- BaTm₂CoO₅ (Pnma, no. 62), (100) face, 2 O termination above Tm: r2SCAN+U (remark: 4f levels left out) filled surface states above valence top 0.24 eV, tensile surface stress averaged over directions -0.1 N/m
- BaTi₅O₁₁ (P2₁/c, no. 14), native Ti interstitial, at the allowed chemical potentials that minimize its formation energy: r2SCAN with HSE06 band edges (remark: further charges may be stable) formation energy with Fermi level in mid gap -5.20 eV
- PtSe₂ (R-3m, no. 166): r2SCAN+rVV10 layer ionisation energy 5.96 eV, layer electron affinity 4.39 eV, layer thickness between outermost nuclei 2.65 Å, layer strain when freed -0.6 %, layer spacing in the crystal 5.54 Å, shortest contact between layers 3.47 Å
- BaNb₄O₁₁ (P6₃22, no. 182), (10-10) face, half a plane of Nb₂O₂ termination above 2 O and 2 O: DFT-r2SCAN surface energy 0.73 J/m²